Crystal; Symmetry; System; Theory; Remark; Result
Al-terminated A15 Mo3Al(111) with a flat, clean surface; -; single primitive cell in the surface plane, no lateral supercell; PBEsol + Boltzmann transport; the same calculation in r2SCAN missed its lab check on pure metals; "diffuseness 1 - p of electron scattering (share of drift momentum lost, 0 if specular) 1.121; added resistivity times thickness per surface of a thick film 26.39 μΩ cm nm; diffuseness 1 - p of electron scattering (share of drift momentum lost, 0 if specular) (before relaxation) 1.148; added resistivity times thickness per surface of a thick film (if it were fully diffuse) 23.54 μΩ cm nm"
the gas-phase ion-pair formation e⁻ + BaO → Ba⁺ + O⁻ + e⁻; -; -; r²SCAN-D4//ωB97X-D3(BJ); not checked against measurements; thermochemical threshold energy at 0 K 9.65 eV
substitutional nitrogen at the O site in the 180° polarization domain wall lying on (010) in Pca2_1 ZrO2; -; locally Pbca wall with tetragonal-mode reversal but no polar-layer shift, moving with O going through the metal plane, one q = -1 defect per 54 Å² of wall, located at (0.25, 0.25, 0.25) in the non-polar parent cell, 4-fold O site; r²SCAN+rVV10; "not checked against measurements; uncorrected for its images' field, which can attract the wall"; "barrier for the wall to step through the defect (easier direction) 0.666 eV; barrier for the wall to step through the defect (harder direction) 0.673 eV; highest overall climb for the wall to pass the defect (easier direction) 0.733 eV; highest overall climb for the wall to pass the defect (harder direction) 0.737 eV"
aqueous conversion of [Cu(NH2OH)(H2O)5]²⁺ (octahedral, doublet, ligand bound by 1 amine N, protonated at O on N) to [Cu(NH2OH)(H2O)4]²⁺ (square pyramidal, doublet, ligand bound by 1 amine N, protonated at O on N); -; "balanced by liquid water; ligand, in any protonation state: hydroxylamine"; r²SCAN-D4/SMD//B3LYP-D4 with no outer waters; not checked against measurements; standard Gibbs energy change at 25 °C 11.0 kJ/mol
beta-trisilicon tetranitride; P63/m, #176; C–vacancy complex (C_Si–V_N), charge 0, spin 1/2, on the N site with 3 Si at a mean 1.73 Å, about Cs symmetry, nucleus: Si with 4 N at 1.73 to 1.74 Å, 5.17 Å from the atom with the most spin, mean of 2 alike; DD-PBE0 on HSE06 geometries; -; net spin on the atom (in its Voronoi cell) 0.002 electrons
gas-phase reaction AsMe3 + H2O → AsMe2(OH) + CH4; -; -; transition-state theory on ωB97M(2)//PBE0-D3(BJ); "not checked against measurements; the barrier from the reactants' complex may be much higher"; "log10 of the rate per molecule in s⁻¹ under 100 Pa of the co-reactant (200 °C) -25.7; log10 of the rate per molecule in s⁻¹ under 100 Pa of the co-reactant (300 °C) -20.6; log10 of the rate per molecule in s⁻¹ under 100 Pa of the co-reactant (400 °C) -17.1"
bare (110) face of molybdenum; -; "reaction [CH3S]* + MoO2Cl2 → Cl* + [CH3S]MoO2Cl at a full inhibitor layer of methanethiol (bound by MeSH → CH3S* + ½ H2; 7.8 per nm²), less one molecule per cell,, simulation cell cross-section 1.54 nm²"; optB88-vdW//r²SCAN+rVV10; not checked against measurements; reaction energy (from the separated reactants to the separated products) 0.54 eV
gas-phase dissociative electron attachment e⁻ + Cu(hfac)(vtms) → Cu(vtms) + hfac⁻; -; hfac: hexafluoroacetylacetonato, vtms: vinyltrimethylsilane; B2GP-PLYP-D3(BJ)//ωB97X-D3(BJ); not checked against measurements; thermochemical threshold energy at 0 K 1.35 eV